Calculated properties

1. Sc₄AuCuAgCd [R3m], SL with (m, n) = (1, 1): SevenNet-0 (machine-learned potential) volume per atom 20.0 A^3/atom